Calculated properties

| crystal | symmetry | case | method | remark | heat of formation [eV per atom] | experiment |
|---|---|---|---|---|---|---|
| NiPt7Sn8 | P-3m1 | - | DFT-PBEsol | - | -0.56 | - |
| tetragonal MgPtGa3 | I4mm | - | MACE-MPA-0 (machine-learned potential) | - | -0.42 | - |
| Pt3Si | Pnma | - | DFT-HSE06 | doubtful: it includes the strain energy of another functional's geometry | -0.67 | Pt3Si (phase not stated): formation enthalpy -211 kJ/mol (298 K) |
| monoclinic La2Zn2CdGa2 | C2/m | - | SevenNet-0 (machine-learned potential) | - | -0.50 | - |
| monoclinic TeAsI | P21/m | two-dimensional structure, 1 layer | rVV10 | - | -0.19 | - |
| monoclinic Zr2In | C2/m | - | r2SCAN+rVV10 | - | -0.32 | - |
| monoclinic Hf2TiMoSi2 | P21/m | - | DFT-HSE06 | doubtful: it includes the strain energy of another functional's geometry | -0.78 | - |
| monoclinic Y6PSe3S2 | C2/m | - | DFT (LDA) | doubtful: it includes the strain energy of another functional's geometry | -2.06 | - |